A sheet of Ge2Bi2Se5 (+1% biaxial strain in its plane) was studied in HSE06 (remark: doubtful: the cell may not be fully relaxed), where its conduction-band effective mass equals 0.13 m_0.
HfWAg in P4/nmm was studied in HSE06, where its atomic volume equals 18.0 Å³ per atom.
Within MS1, BaMoSe3 in #194 (at 1 GPa) is found to have a computed band gap Eg of 0.00 eV.
Within r2SCAN, ZnAlNO in #26 is found to have an atomic volume of 11.0 Å³ per atom.
Cu2AlGaO4 in #166 was studied in PBEsol, where its bulk modulus B0 equals 175 GPa.
MgNb2Pt4Zn in #166 was studied in r²SCAN+SOC, where its atomic volume equals 16.1 Å³ per atom.
ZrTi3O8 in #6 (+2.4% uniaxial strain along [010], other dimensions held) was studied in r2SCAN, where its mean distance to the closest neighbouring atom equals 1.950 Å, its shortest Ti–X distance (X in the first shell) equals 1.882 Å and its largest Ti–ligand distance in the first coordination shell equals 2.065 Å.
Within r²SCAN+rVV10, C6H10INO2 in #2 (at 8 GPa) is found to have a computed Eg^dir of 4.038 eV.